First-principles data

- tetragonal YNi4As2(001) surface (P42/mnm), thickness t = 3.7 Å: PBEsol surface energy γ 1.7 J/m^2
- monoclinic MoPAs(110) surface (C2/m), thickness t = 11.8 Å: PBEsol surface energy γ 1.5 J/m^2
- tetragonal MnAlSi(001) surface (P4/nmm), thickness t = 5.7 Å: LDA (remark: doubtful: it includes the strain energy of another functional's geometry) surface energy γ 1.8 J/m^2
- tetragonal TiGeO4(100) surface (I-4m2), thickness t = 5.6 Å: HSE06 surface energy γ 0.8 J/m^2
- monoclinic Cs2Pb2STe2(010) surface (C2/m), thickness t = 7.9 Å: HSE06 surface energy γ 0.1 J/m^2
- orthorhombic CsLi2Sb(100) surface (Pmmn), thickness t = 9.5 Å: r²SCAN+SOC (remark: doubtful: it includes the strain energy of another functional's geometry) surface energy γ 0.4 J/m^2
- trigonal SnNi2Se3(0001) surface (P-3m1), thickness t = 15.2 Å: r2SCAN surface energy γ 0.2 J/m^2
- orthorhombic MnCr2TaO8(010) surface (Cmmm), thickness t = 9.6 Å: r²SCAN+rVV10 (remark: not the ground state; doubtful: it includes the strain energy of another functional's geometry) surface energy γ 1.2 J/m^2
- monoclinic RuOsTe4(110) surface (P2/m), thickness t = 6.4 Å: r²SCAN+SOC (remark: doubtful: it includes the strain energy of another functional's geometry) surface energy γ 0.8 J/m^2
- tetragonal Pb4GeTe5(110) surface (I4), thickness t = 14.2 Å: HISS (remark: doubtful: it includes the strain energy of another functional's geometry) surface energy γ 0.2 J/m^2
- tetragonal Zr4Ag3(100) surface (I4/mmm), thickness t = 6.7 Å: PET-MAD-S 1.6 (machine-learned potential) surface energy γ 1.8 J/m^2
- trigonal Rh2Co(10-10) surface (P-3m1), thickness t = 9.1 Å: HSE06 (remark: doubtful: it includes the strain energy of another functional's geometry) surface energy γ 2.1 J/m^2
- tetragonal AgBiSTe(100) surface (P4/nmm), thickness t = 4.7 Å: r²SCAN+SOC (remark: doubtful: it includes the strain energy of another functional's geometry) surface energy γ 0.1 J/m^2
- TlSe-type KInS2(100) surface, thickness t = 15.4 Å: PBEsol+D3 (remark: doubtful: it includes the strain energy of another functional's geometry) surface energy γ 0.5 J/m^2
- Cu4Al (P-3m1), (10-11) surface, 9.0 Å film: HSE12s (remark: doubtful: it includes the strain energy of another functional's geometry) surface energy γ 1.3 J/m^2
- monoclinic CaNi2In2(010) surface (C2/m), thickness t = 11.9 Å: HSE06 (remark: doubtful: it includes the strain energy of another functional's geometry) surface energy γ 1.0 J/m^2
- hexagonal TiCo3(0001) surface (P63/mmc), thickness t = 14.4 Å: PBEsol surface energy γ 2.6 J/m^2
- orthorhombic Au3Ag4(010) surface (Immm), thickness t = 4.1 Å: r2SCAN surface energy γ 1.1 J/m^2
- triclinic Sr3Zn3Ga(001) surface (P-1), thickness t = 14.6 Å: r2SCAN (remark: doubtful: it includes the strain energy of another functional's geometry) surface energy γ 0.7 J/m^2
- tetragonal LaPd4Sn2(100) surface (P42/mnm), thickness t = 4.0 Å: MS0 (remark: doubtful: it includes the strain energy of another functional's geometry) surface energy γ 1.4 J/m^2
- hexagonal WCoGe(10-10) surface (P-62m), thickness t = 15.6 Å: r²SCAN+rVV10 (remark: doubtful: it includes the strain energy of another functional's geometry) surface energy γ 2.7 J/m^2
- CaIr2B2 (Fddd), (010) surface, 4.6 Å film: vdW-DF-cx (remark: doubtful: it includes the strain energy of another functional's geometry) surface energy γ 2.2 J/m^2
- hexagonal Hf3Ti3Ge2Si(10-10) surface (P-62m), thickness t = 18.1 Å: r²SCAN+SOC surface energy γ 2.3 J/m^2
- orthorhombic NiSi2P3(100) surface (Imm2), thickness t = 3.5 Å: MACE-MPA-0 (machine-learned potential) surface energy γ 0.6 J/m^2
- NiBi (Cmcm), (100) surface, 9.2 Å film: PBEsol surface energy γ 0.9 J/m^2
- monoclinic Sc3Ag2Ga4(001) surface (C2/m), thickness t = 14.5 Å: PBEsol surface energy γ 1.2 J/m^2
- Zn2TaN3 (Cmc21), (100) surface, 14.6 Å film: SCAN (remark: doubtful: it includes the strain energy of another functional's geometry) surface energy γ 1.1 J/m^2
- CaLaS2 (P4/mmm), (110) surface, 17.2 Å film: HISS+SOC (remark: doubtful: it includes the strain energy of another functional's geometry) surface energy γ 0.6 J/m^2
- orthorhombic Mn2Co3Si(010) surface (Cmmm), thickness t = 17.9 Å: HISS (remark: doubtful: it includes the strain energy of another functional's geometry) surface energy γ 1.5 J/m^2
- half-Heusler ScPtSn(110) surface, thickness t = 6.7 Å: PET-OMat-S (machine-learned potential) surface energy γ 1.1 J/m^2
- monoclinic RbAuSeS2(010) surface (C2/c), thickness t = 12.4 Å: HSE06 surface energy γ 0.1 J/m^2
- monoclinic Nb4Ru5Ni(110) surface (C2/m), thickness t = 8.0 Å: SG4 (remark: doubtful: it includes the strain energy of another functional's geometry) surface energy γ 3.0 J/m^2